ordered GeS0.25Se0.625Te0.125 in Pm, No. 6, +2% uniaxial strain along [100] / rev-vdW-DF2 / longest Te bond length in the first coordination shell 2.789 Å / average Poisson strain -0.621 %
AuTeI in P21/c, No. 14, +1.5% biaxial strain in the (010) plane / PBE+D3(BJ) / longest Te bond length in the first coordination shell 2.704 Å / out-of-plane strain ε⊥ for the (010) orientation -1.675 %
MnOTe in Imm2, No. 44, +2% biaxial strain in the (001) plane / GGA-PBEsol / longest Te bond length in the first coordination shell 2.695 Å / out-of-plane strain ε⊥ for the (001) orientation -2.146 %
ordered WS0.75SeTe0.25 in Cm, No. 8, +1.6% uniaxial strain along [010] / r2SCAN+D3(BJ) / longest Te bond length in the first coordination shell 2.704 Å / average Poisson strain -0.291 %
frohbergite (FeTe2), -3% uniaxial strain along [010] / GGA-PBE / longest Te bond length in the first coordination shell 2.564 Å / average Poisson strain 0.509 %
ordered Cd0.25Zn0.75S0.75Te0.125Se0.125 in Pm, No. 6, +2% biaxial strain in the (100) plane / GGA-PBEsol / longest Te bond length in the first coordination shell 2.616 Å / out-of-plane strain ε⊥ for the (100) orientation -1.683 %
ordered InTe0.25Se0.5S0.25 in Fmm2, No. 42 / LDA / longest Te bond length in the first coordination shell 2.791 Å
PdPTe in Cm, No. 8, +2% uniaxial strain along [100] / LDA / longest Te bond length in the first coordination shell 2.765 Å / average Poisson strain -0.738 %
Sb2As2Se3Te3 in Pm, +2.4% uniaxial strain along [100] / PBE+D3(BJ) / longest Te bond length in the first coordination shell 3.324 Å / average Poisson strain -1.057 %
sylvanite AuAgTe4, +0.75% uniaxial strain along [010] / r²SCAN / longest Te bond length in the first coordination shell 3.378 Å / average Poisson strain -0.167 %
LaYTe6 in Amm2, No. 38 / PBE+D3(BJ) / longest Te bond length in the first coordination shell 3.376 Å
Pb4SnS2Te3 in C2/m, No. 12, +0.5% biaxial strain in the (001) plane / GGA-PBEsol / longest Te bond length in the first coordination shell 3.275 Å / out-of-plane strain ε⊥ for the (001) orientation -0.311 %
ordered Cd0.25Hg0.75S0.25Te0.75 in Pmm2, No. 25 / GGA-PBE / longest Te bond length in the first coordination shell 2.898 Å
Pb2Sn4Se3Te3 in P2/m, -1.2% biaxial strain in the (001) plane / GGA-PBEsol / longest Te bond length in the first coordination shell 3.174 Å / out-of-plane strain ε⊥ for the (001) orientation 1.259 %
PtPdTe4 in P21/c, No. 14, +1.2% uniaxial strain along [001] / r²SCAN / longest Te bond length in the first coordination shell 3.068 Å / average Poisson strain -0.467 %
CrZn2Te3 in Imm2 / GGA-PBE / longest Te bond length in the first coordination shell 2.719 Å
hessite (Ag2Te), +0.75% biaxial strain in the (001) plane / r²SCAN / longest Te bond length in the first coordination shell 3.208 Å / out-of-plane strain ε⊥ for the (001) orientation -0.787 %
Ge2Sb2Te5 in Cm, No. 8, +3.6% biaxial strain in the (100) plane / r²SCAN (remark: doubtful) / longest Te bond length in the first coordination shell 3.471 Å
ordered In0.625Ga0.375Te0.375Se0.625 in Cm, No. 8, -3% uniaxial strain along [010] / PBE+D3(BJ) / longest Te bond length in the first coordination shell 2.813 Å / average Poisson strain 0.736 %
ordered ZnS0.1Se0.8Te0.1 in Cm, No. 8, -1% biaxial strain in the (001) plane / GGA-PBEsol / longest Te bond length in the first coordination shell 2.589 Å / out-of-plane strain ε⊥ for the (001) orientation 0.765 %
GeSb2SeTe3 in Cm, -1% biaxial strain in the (010) plane / rev-vdW-DF2 / longest Te bond length in the first coordination shell 3.270 Å / out-of-plane strain ε⊥ for the (010) orientation 0.584 %
BiSbSeTe2 in C2/m, No. 12, -1.5% biaxial strain in the (100) plane / PBE+D3(BJ) / longest Te bond length in the first coordination shell 3.051 Å / out-of-plane strain ε⊥ for the (100) orientation 1.683 %
Pb4S2SeTe in Pmm2, at 2 GPa / rev-vdW-DF2 / longest Te bond length in the first coordination shell 3.072 Å / ΔV/V0 -5.040 %
GeBiSbTe4 in P2/m, No. 10, +2% biaxial strain in the (100) plane / GGA-PBE / longest Te bond length in the first coordination shell 3.436 Å